Simulation summary

We ran LAK with a full core hole on r2SCAN geometries on an O atom (neighbours Zn at 1.87 Å (which has 3 O), Ga at 1.94 Å (5 O), In at 2.18 Å (6 O), Ga at 2.20 Å (5 O); 2.79 Å from the defect) at an O vacancy (charge +2; the missing O was bonded to 1 Ga and 2 Zn; nearest metals Zn at 2.2 Å, Zn at 2.4 Å, Ga at 2.5 Å, Ga at 2.7 Å and Ga at 2.7 Å) in non-crystalline InGaZnO4 formed by cooling at 270 kelvin per picosecond (remark: such values missed their lab check; a learned potential made the glass; includes a lasting rearrangement of the glass) and found that its O K-edge XAS onset shift vs. the same atom in the defect-free structure is -0.30 eV and its centre-of-gravity shift of the O K-edge absorption spectrum with respect to the same atom in the defect-free cell is -0.23 eV.
We ran r2SCAN with a full core hole on an O atom (neighbours Ga at 1.87 Å (which has 4 O), Zn at 2.08 Å (4 O), In at 2.18 Å (6 O), In at 2.40 Å (6 O); 2.6 Å from the defect) at an O vacancy (charge +2; the missing O was bonded to 1 In and 2 Ga; nearest metals In at 2.4 Å, Ga at 2.4 Å, Zn at 2.7 Å, Zn at 2.8 Å and Zn at 3.0 Å) in amorphous InGaZnO_x (In/Ga/Zn molar ratio 1/2/1) (remark: such values missed their lab check; a learned potential made the glass) and found that its O K-edge XAS onset shift vs. the same atom in the defect-free structure is -0.21 eV and its centre-of-gravity shift of the O K-edge absorption spectrum with respect to the same atom in the defect-free cell is -0.30 eV.
We ran r2SCAN with a full core hole on an O atom (of a hydroxyl; neighbours Zn at 2.01 Å (which has 4 O), Zn at 2.03 Å (4 O), Zn at 2.07 Å (4 O); H at 0.968 Å; 0.97 Å from the defect) at interstitial H (charge +1; as a hydroxyl; nearest metals Zn at 2.3 Å, Zn at 2.5 Å, Zn at 2.5 Å, Zn at 2.6 Å and Zn at 2.7 Å) in amorphous Ga-Zn mixed oxide with a molar Ga-to-Zn ratio of 1:5 (remark: such values missed their lab check; a learned potential made the glass) and found that its O K-edge XAS onset shift vs. the same atom in the defect-free structure is 1.46 eV and its centre-of-gravity shift of the O K-edge absorption spectrum with respect to the same atom in the defect-free cell is 1.01 eV.
When an O atom (neighbours Ga at 1.84 Å (which has 4 O), Zn at 1.91 Å (3 O), Zn at 1.92 Å (4 O); 3.41 Å from the defect) at an O vacancy (charge +2; the missing O was bonded to 1 Ga and 3 Zn; nearest metals Zn at 2.3 Å, Zn at 2.8 Å, Zn at 3.3 Å, Zn at 3.3 Å and Zn at 3.6 Å) in amorphous Ga-Zn oxide (Ga:Zn = 1:2) is calculated with LAK with a full core hole on r2SCAN geometries (remark: such values missed their lab check; a learned potential made the glass; includes a lasting rearrangement of the glass), the O K-edge XAS onset shift vs. the same atom in the defect-free structure is 0.35 eV and the centre-of-gravity shift of the O K-edge absorption spectrum with respect to the same atom in the defect-free cell is 0.14 eV.
When an O atom (of a hydroxyl; neighbours Ga at 1.85 Å (which has 4 O), In at 2.16 Å (5 O); H at 0.990 Å; 0.99 Å from the defect) at interstitial H (charge +1; as a hydroxyl; nearest metals Ga at 2.4 Å, Ga at 2.6 Å, In at 2.8 Å, Zn at 3.1 Å and In at 3.3 Å) in amorphous InGaZnO_x (In/Ga/Zn molar ratio 1/1/2) is calculated with r2SCAN with a full core hole (remark: such values missed their lab check; a learned potential made the glass), the O K-edge XAS onset shift vs. the same atom in the defect-free structure is 2.30 eV and the centre-of-gravity shift of the O K-edge absorption spectrum with respect to the same atom in the defect-free cell is 0.77 eV.
We ran r2SCAN with half a core hole on an O atom (of a hydroxyl; neighbours Ga at 1.85 Å (which has 4 O), Zn at 2.12 Å (4 O); H at 0.982 Å; 0.98 Å from the defect) at interstitial H (charge +1; as a hydroxyl; nearest metals Ga at 2.3 Å, Zn at 2.4 Å, Zn at 2.8 Å, Ga at 3.0 Å and Ga at 3.3 Å) in amorphous Ga-Zn oxide (Ga:Zn = 5:1) (remark: such values missed their lab check; a learned potential made the glass) and found that its O K-edge XAS onset shift vs. the same atom in the defect-free structure is 1.72 eV and its centre-of-gravity shift of the O K-edge absorption spectrum with respect to the same atom in the defect-free cell is 0.98 eV.
We ran LAK with a full core hole on r2SCAN geometries on an O atom (of a hydroxyl; neighbours Ga at 1.91 Å (which has 5 O), In at 2.22 Å (5 O), Ga at 2.30 Å (5 O); H at 1.022 Å; 1.02 Å from the defect) at interstitial H (charge +1; as a hydroxyl; nearest metals Ga at 2.3 Å, In at 2.5 Å, In at 2.5 Å, Ga at 2.6 Å and Ga at 2.8 Å) in amorphous InGaZnO_x (In/Ga/Zn molar ratio 1/4/1) (remark: such values missed their lab check; a learned potential made the glass) and found that its O K-edge XAS onset shift vs. the same atom in the defect-free structure is 1.59 eV and its centre-of-gravity shift of the O K-edge absorption spectrum with respect to the same atom in the defect-free cell is 0.89 eV.
When an O atom (neighbours Zn at 2.05 Å (which has 5 O), In at 2.14 Å (5 O), In at 2.17 Å (6 O), In at 2.17 Å (5 O); 3.39 Å from the defect) at an O vacancy (charge +2; the missing O was bonded to 3 In and 1 Zn; nearest metals Zn at 1.3 Å, In at 2.3 Å, In at 2.4 Å, In at 2.9 Å and Zn at 3.2 Å) in amorphous In-Zn mixed oxide with a molar In-to-Zn ratio of 5:1 is calculated with r2SCAN with half a core hole (remark: such values missed their lab check; a learned potential made the glass; includes a lasting rearrangement of the glass), the O K-edge XAS onset shift vs. the same atom in the defect-free structure is -0.30 eV and the centre-of-gravity shift of the O K-edge absorption spectrum with respect to the same atom in the defect-free cell is -0.08 eV.
We ran r2SCAN with half a core hole on an O atom (of a hydroxyl; neighbours Ga at 1.96 Å (which has 5 O), In at 2.26 Å (6 O), In at 2.26 Å (6 O); H at 1.004 Å; 1.0 Å from the defect) at interstitial H (charge +1; as a hydroxyl; nearest metals Ga at 2.5 Å, Ga at 2.5 Å, Zn at 2.6 Å, In at 2.7 Å and In at 2.7 Å) in amorphous InGaZnO_x (In/Ga/Zn molar ratio 2/1/2) (remark: such values missed their lab check; a learned potential made the glass; includes a lasting rearrangement of the glass) and found that its O K-edge XAS onset shift vs. the same atom in the defect-free structure is 2.24 eV and its centre-of-gravity shift of the O K-edge absorption spectrum with respect to the same atom in the defect-free cell is 1.62 eV.
When an O atom (neighbours Ga at 1.85 Å (which has 5 O), Ga at 1.88 Å (5 O), Ga at 1.94 Å (4 O); 2.62 Å from the defect) at an O vacancy (charge 0; the missing O was bonded to 3 Ga; nearest metals Ga at 1.5 Å, Ga at 1.6 Å, Ga at 2.1 Å, Ga at 3.3 Å and Ga at 3.4 Å) in amorphous In-Ga mixed oxide with a molar In-to-Ga ratio of 1:5 is calculated with LAK with a full core hole on r2SCAN geometries (remark: such values missed their lab check; a learned potential made the glass), the O K-edge XAS onset shift vs. the same atom in the defect-free structure is -0.31 eV and the centre-of-gravity shift of the O K-edge absorption spectrum with respect to the same atom in the defect-free cell is 0.12 eV.
When an O atom (neighbours Zn at 1.98 Å (which has 4 O), In at 2.18 Å (5 O), In at 2.23 Å (6 O), Zn at 2.24 Å (3 O); 3.2 Å from the defect) at an O vacancy (charge 0; the missing O was bonded to 3 Zn; nearest metals Zn at 1.5 Å, Zn at 1.7 Å, Zn at 1.7 Å, Zn at 2.9 Å and Zn at 3.2 Å) in amorphous In-Zn mixed oxide with a molar In-to-Zn ratio of 1:2 is calculated with LAK with a full core hole on r2SCAN geometries (remark: such values missed their lab check; a learned potential made the glass), the O K-edge XAS onset shift vs. the same atom in the defect-free structure is -0.31 eV and the centre-of-gravity shift of the O K-edge absorption spectrum with respect to the same atom in the defect-free cell is -0.08 eV.
When the O atom (of those within 4 Å) whose 1s level changes most at an O vacancy (charge +2) in amorphous InGaZnO_x (In/Ga/Zn molar ratio 2/1/1) is calculated with r2SCAN with half a core hole (remark: such values missed their lab check; a learned potential made the glass; some sites aren't minima in HSE06; some sites include a lasting rearrangement of the glass), the site-averaged O K-edge onset shift ΔE_onset (34 sites, relative to the same atom in the defect-free cell) is -0.15 eV, the shift in the O K-edge onset energy relative to the same atom in the defect-free structure, lowest value among 34 sites is -1.34 eV, the highest value over 34 sites of the oxygen K-edge X-ray absorption onset shift, referenced to the same atom without the defect is 0.58 eV, the 1σ spread in the O K-edge onset shift across 34 sites is 0.45 eV, the chemical shift of the O K-edge NEXAFS onset from the same atom's defect-free value, mean across the 4 sites with 2 In and 1 Ga in the first coordination shell is -0.20 eV and the average defect-induced shift in the absorption onset of the O K edge, same atom with and without the defect, for the 4 absorbing sites bonded to 2 In, 1 Ga and 1 Zn is -0.08 eV.
We ran r2SCAN with half a core hole on an O atom (neighbours Ga at 1.82 Å (which has 4 O), In at 2.11 Å (5 O), In at 2.12 Å (6 O); 2.75 Å from the defect) at an O vacancy (charge +2; the missing O was bonded to 1 In and 2 Ga; nearest metals In at 2.2 Å, Ga at 2.4 Å, Ga at 3.2 Å, In at 3.7 Å and Ga at 3.8 Å) in amorphous InGaZnO_x (In/Ga/Zn molar ratio 3/2/1) (remark: such values missed their lab check; a learned potential made the glass) and found that its O K-edge XAS onset shift vs. the same atom in the defect-free structure is 0.28 eV and its centre-of-gravity shift of the O K-edge absorption spectrum with respect to the same atom in the defect-free cell is -0.16 eV.
We ran r2SCAN with a full core hole on an O atom (of a hydroxyl; neighbours Ga at 1.89 Å (which has 4 O), Ga at 2.11 Å (5 O); H at 0.971 Å; 0.97 Å from the defect) at interstitial H (charge +1; as a hydroxyl; nearest metals Ga at 2.4 Å, Ga at 2.5 Å, Ga at 3.2 Å, Ga at 3.2 Å and In at 3.5 Å) in amorphous InGaZnO_x (In/Ga/Zn molar ratio 2/3/1) (remark: such values missed their lab check; a learned potential made the glass; includes a lasting rearrangement of the glass) and found that its O K-edge XAS onset shift vs. the same atom in the defect-free structure is 1.43 eV and its centre-of-gravity shift of the O K-edge absorption spectrum with respect to the same atom in the defect-free cell is 0.70 eV.
When an O atom (neighbours Ga at 1.86 Å (which has 4 O), In at 2.05 Å (4 O), In at 2.37 Å (6 O); 2.42 Å from the defect) at an O vacancy (charge 0; the missing O was bonded to 2 In and 1 Ga; nearest metals In at 1.6 Å, Ga at 1.6 Å, In at 2.3 Å, In at 3.2 Å and Ga at 3.5 Å) in amorphous In-Ga oxide (In:Ga = 3:1) is calculated with r2SCAN with a full core hole (remark: such values missed their lab check; a learned potential made the glass), the O K-edge XAS onset shift vs. the same atom in the defect-free structure is -0.62 eV and the centre-of-gravity shift of the O K-edge absorption spectrum with respect to the same atom in the defect-free cell is -0.04 eV.
When an O atom (neighbours Ga at 1.81 Å (which has 4 O), In at 2.10 Å (6 O), In at 2.11 Å (6 O); 3.83 Å from the defect) at an O vacancy (charge +2; the missing O was bonded to 1 In and 2 Ga; nearest metals Ga at 1.8 Å, Ga at 2.2 Å, In at 2.7 Å, Ga at 3.5 Å and Ga at 3.5 Å) in amorphous In-Ga mixed oxide with a molar In-to-Ga ratio of 1:2 is calculated with r2SCAN with a full core hole (remark: such values missed their lab check; a learned potential made the glass; includes a lasting rearrangement of the glass), the O K-edge XAS onset shift vs. the same atom in the defect-free structure is -0.35 eV and the centre-of-gravity shift of the O K-edge absorption spectrum with respect to the same atom in the defect-free cell is -0.26 eV.
We ran r2SCAN with a full core hole on an O atom (neighbours Ga at 1.81 Å (which has 4 O), Zn at 1.88 Å (4 O), In at 2.15 Å (5 O); 3.6 Å from the defect) at an O vacancy (charge 0; the missing O was bonded to 2 In and 1 Ga; nearest metals In at 1.7 Å, Ga at 1.8 Å, In at 2.6 Å, Zn at 3.7 Å and Ga at 3.8 Å) in amorphous InGaZnO_x (In/Ga/Zn molar ratio 10/1/1) (remark: such values missed their lab check; a learned potential made the glass) and found that its O K-edge XAS onset shift vs. the same atom in the defect-free structure is 0.10 eV and its centre-of-gravity shift of the O K-edge absorption spectrum with respect to the same atom in the defect-free cell is 0.12 eV.
When an O atom (of a hydroxyl; neighbours Zn at 1.90 Å (which has 4 O), Zn at 2.03 Å (4 O), In at 2.35 Å (5 O); H at 1.002 Å; 1.0 Å from the defect) at interstitial H (charge +1; as a hydroxyl; nearest metals Zn at 2.5 Å, Zn at 2.5 Å, In at 2.7 Å, In at 3.0 Å and In at 3.0 Å) in amorphous In-Zn mixed oxide with a molar In-to-Zn ratio of 1:1 is calculated with r2SCAN with half a core hole (remark: such values missed their lab check; a learned potential made the glass), the O K-edge XAS onset shift vs. the same atom in the defect-free structure is 2.42 eV and the centre-of-gravity shift of the O K-edge absorption spectrum with respect to the same atom in the defect-free cell is 1.48 eV.
When an O atom (neighbours Zn at 1.93 Å (which has 4 O), Zn at 2.00 Å (4 O), In at 2.10 Å (5 O), Zn at 2.16 Å (5 O); 2.53 Å from the defect) at an O vacancy (charge +2; the missing O was bonded to 3 In and 2 Zn; nearest metals In at 2.5 Å, In at 2.5 Å, Zn at 2.5 Å, In at 2.6 Å and Zn at 2.7 Å) in amorphous In-Zn mixed oxide with a molar In-to-Zn ratio of 1:5 is calculated with r2SCAN with a full core hole (remark: such values missed their lab check; a learned potential made the glass), the O K-edge XAS onset shift vs. the same atom in the defect-free structure is -0.49 eV and the centre-of-gravity shift of the O K-edge absorption spectrum with respect to the same atom in the defect-free cell is -0.20 eV.
We ran LAK with a full core hole on r2SCAN geometries on an O atom (neighbours Zn at 2.01 Å (which has 4 O), Zn at 2.04 Å (5 O), In at 2.12 Å (5 O), In at 2.15 Å (5 O); 2.12 Å from the defect) at an O vacancy (charge +2; the missing O was bonded to 1 In, 1 Ga and 2 Zn; nearest metals Zn at 1.8 Å, In at 2.1 Å, Zn at 2.5 Å, Ga at 2.7 Å and Zn at 3.1 Å) in amorphous In-Ga-Zn oxide (In:Ga:Zn = 2:1:3) (remark: such values missed their lab check; a learned potential made the glass; includes a lasting rearrangement of the glass) and found that its O K-edge XAS onset shift vs. the same atom in the defect-free structure is 0.13 eV and its centre-of-gravity shift of the O K-edge absorption spectrum with respect to the same atom in the defect-free cell is 0.57 eV.
When an O atom (neighbours Zn at 2.05 Å (which has 4 O), In at 2.15 Å (5 O), In at 2.16 Å (6 O), In at 2.41 Å (6 O); 2.56 Å from the defect) at an O vacancy (charge +2; the missing O was bonded to 3 In and 2 Zn; nearest metals In at 2.3 Å, Zn at 2.5 Å, In at 2.5 Å, Zn at 2.5 Å and In at 2.6 Å) in amorphous In-Ga-Zn oxide (In:Ga:Zn = 4:1:1) is calculated with r2SCAN with half a core hole (remark: such values missed their lab check; a learned potential made the glass; includes a lasting rearrangement of the glass), the O K-edge XAS onset shift vs. the same atom in the defect-free structure is -0.75 eV and the centre-of-gravity shift of the O K-edge absorption spectrum with respect to the same atom in the defect-free cell is -0.08 eV.
When an O atom (neighbours Ga at 1.85 Å (which has 4 O), Ga at 1.87 Å (3 O), Zn at 2.17 Å (6 O); 2.92 Å from the defect) at an O vacancy (charge 0; the missing O was bonded to 2 Ga and 1 Zn; nearest metals Ga at 1.5 Å, Ga at 1.7 Å, Zn at 2.2 Å, Ga at 3.2 Å and Ga at 3.3 Å) in amorphous Ga-Zn mixed oxide with a molar Ga-to-Zn ratio of 2:1 is calculated with LAK with a full core hole on r2SCAN geometries (remark: such values missed their lab check; a learned potential made the glass), the O K-edge XAS onset shift vs. the same atom in the defect-free structure is -1.08 eV and the centre-of-gravity shift of the O K-edge absorption spectrum with respect to the same atom in the defect-free cell is 0.17 eV.
We ran r2SCAN with half a core hole on an O atom (neighbours Ga at 1.84 Å (which has 4 O), Zn at 1.95 Å (4 O), Ga at 1.96 Å (5 O); 2.96 Å from the defect) at an O vacancy (charge 0; the missing O was bonded to 1 In, 1 Ga and 2 Zn; nearest metals In at 1.4 Å, Zn at 1.8 Å, Zn at 2.6 Å, Ga at 3.0 Å and Ga at 3.6 Å) in amorphous InGaZnO_x (In/Ga/Zn molar ratio 3/1/2) (remark: such values missed their lab check; a learned potential made the glass) and found that its O K-edge XAS onset shift vs. the same atom in the defect-free structure is -0.35 eV and its centre-of-gravity shift of the O K-edge absorption spectrum with respect to the same atom in the defect-free cell is 0.25 eV.
We ran r2SCAN with half a core hole on an O atom (of a hydroxyl; neighbours Ga at 1.89 Å (which has 4 O), In at 2.33 Å (6 O), In at 2.35 Å (6 O); H at 1.003 Å; 1.0 Å from the defect) at interstitial H (charge +1; as a hydroxyl; nearest metals Ga at 2.3 Å, In at 2.4 Å, Ga at 2.6 Å, In at 3.0 Å and In at 3.4 Å) in amorphous In-Ga mixed oxide with a molar In-to-Ga ratio of 2:1 (remark: such values missed their lab check; a learned potential made the glass) and found that its O K-edge XAS onset shift vs. the same atom in the defect-free structure is 1.85 eV and its centre-of-gravity shift of the O K-edge absorption spectrum with respect to the same atom in the defect-free cell is 1.32 eV.